1. (110) face of rutile TiO$_{2}$ without adsorbates, etch step Cl2(g) → Cl (on 1 O) + Cl (on 1 Ti) (Cl2 breaking its Cl-Cl bond), cell area 1.15 nm²: r²SCAN+rVV10 (remark: sensitive to the slab's thickness) atomic charge of the reacting Ti atom at the transition state from Bader analysis 2.32 e, atomic charge of the reacting O atom at the transition state from Bader analysis -0.97 e